First-principles data

We ran r2SCAN+rVV10 on Fr2In2As2O in C2/m and found that its EFG tensor eigenvalue Vzz for Fr is -9.94 ×10²¹ V/m², its (Vxx − Vyy)/Vzz at the Fr site is 0.20, its EFG tensor eigenvalue Vzz for In is -2.47 ×10²¹ V/m², its (Vxx − Vyy)/Vzz at the In site is 0.97, its In quadrupolar coupling magnitude is 46.0 MHz and its position of the highest-frequency peak in the indium NQR spectrum is 7.05 MHz.
We ran r2SCAN+rVV10 on K8H3Br4Cl in R-3m and found that its EFG tensor eigenvalue Vzz for H is -0.016 ×10²¹ V/m², its (Vxx − Vyy)/Vzz at the H site is 0.38, its H quadrupolar coupling magnitude is 0.0011 MHz, its position of the highest-frequency peak in the hydrogen NQR spectrum is 0.0009 MHz, its EFG tensor eigenvalue Vzz for Cl is -1.10 ×10²¹ V/m² and its (Vxx − Vyy)/Vzz at the Cl site is 0.00.
When CuAl5 in P4/mmm is calculated with DFT (r2SCAN), the EFG tensor eigenvalue Vzz for Cu is 0.52 ×10²¹ V/m², the (Vxx − Vyy)/Vzz at the Cu site is 0.00, the Cu quadrupolar coupling magnitude is 2.79 MHz and the position of the highest-frequency peak in the copper NQR spectrum is 1.39 MHz.
When Y3ZrO in Pm-3m is calculated with DFT (r2SCAN), the EFG tensor eigenvalue Vzz for Y is -5.62 ×10²¹ V/m², the (Vxx − Vyy)/Vzz at the Y site is 0.00, the EFG tensor eigenvalue Vzz for Zr is 0.16 ×10²¹ V/m², the (Vxx − Vyy)/Vzz at the Zr site is 0.00, the Zr quadrupolar coupling magnitude is 0.700 MHz and the position of the highest-frequency peak in the zirconium NQR spectrum is 0.210 MHz.
We ran DFT (r2SCAN) on Na4CuAuP2 in C2/m and found that its EFG tensor eigenvalue Vzz for Na is -0.62 ×10²¹ V/m², its (Vxx − Vyy)/Vzz at the Na site is 0.42, its Na quadrupolar coupling magnitude is 1.56 MHz, its position of the highest-frequency peak in the sodium NQR spectrum is 0.805 MHz, its EFG tensor eigenvalue Vzz for Cu is -8.85 ×10²¹ V/m² and its (Vxx − Vyy)/Vzz at the Cu site is 0.41.
When BaSe3 in Pc is calculated with r2SCAN+rVV10, the EFG tensor eigenvalue Vzz for Ba is -5.13 ×10²¹ V/m², the (Vxx − Vyy)/Vzz at the Ba site is 0.68, the Ba quadrupolar coupling magnitude is 29.3 MHz and the position of the highest-frequency peak in the barium NQR spectrum is 15.7 MHz.
We ran DFT (r2SCAN) on Nb3CuN in Cmcm and found that its EFG tensor eigenvalue Vzz for Cu is 4.12 ×10²¹ V/m², its (Vxx − Vyy)/Vzz at the Cu site is 0.99, its Cu quadrupolar coupling magnitude is 21.9 MHz, its position of the highest-frequency peak in the copper NQR spectrum is 12.6 MHz, its EFG tensor eigenvalue Vzz for N is -1.08 ×10²¹ V/m² and its (Vxx − Vyy)/Vzz at the N site is 0.38.
We ran DFT (r2SCAN) on Ba2AgZn in P4/mmm and found that its EFG tensor eigenvalue Vzz for Ba is -0.26 ×10²¹ V/m², its (Vxx − Vyy)/Vzz at the Ba site is 0.14, its Ba quadrupolar coupling magnitude is 1.47 MHz, its position of the highest-frequency peak in the barium NQR spectrum is 0.737 MHz, its EFG tensor eigenvalue Vzz for Ag is 2.40 ×10²¹ V/m² and its (Vxx − Vyy)/Vzz at the Ag site is 0.00.
When La2Pd2Si in C2/c is calculated with DFT (r2SCAN), the EFG tensor eigenvalue Vzz for La is 8.57 ×10²¹ V/m², the (Vxx − Vyy)/Vzz at the La site is 0.61, the La quadrupolar coupling magnitude is 42.7 MHz, the position of the highest-frequency peak in the lanthanum NQR spectrum is 8.78 MHz, the EFG tensor eigenvalue Vzz for Pd is 22.2 ×10²¹ V/m² and the (Vxx − Vyy)/Vzz at the Pd site is 0.09.
We ran DFT (r2SCAN) on In5Ga in Cmmm and found that its EFG tensor eigenvalue Vzz for Ga is 4.31 ×10²¹ V/m², its (Vxx − Vyy)/Vzz at the Ga site is 0.12, its Ga quadrupolar coupling magnitude is 17.8 MHz and its position of the highest-frequency peak in the gallium NQR spectrum is 8.94 MHz.
We ran DFT (r2SCAN) on V2Cr4Zn3C3 in C2/c and found that its EFG tensor eigenvalue Vzz for V is 0.65 ×10²¹ V/m², its (Vxx − Vyy)/Vzz at the V site is 0.79, its V quadrupolar coupling magnitude is 0.813 MHz and its position of the highest-frequency peak in the vanadium NQR spectrum is 0.163 MHz.
We ran DFT (r2SCAN) on ZrPd5Si in P4/mmm and found that its EFG tensor eigenvalue Vzz for Zr is 0.38 ×10²¹ V/m², its (Vxx − Vyy)/Vzz at the Zr site is 0.00, its Zr quadrupolar coupling magnitude is 1.61 MHz, its position of the highest-frequency peak in the zirconium NQR spectrum is 0.483 MHz, its EFG tensor eigenvalue Vzz for Si is 0.74 ×10²¹ V/m² and its (Vxx − Vyy)/Vzz at the Si site is 0.00.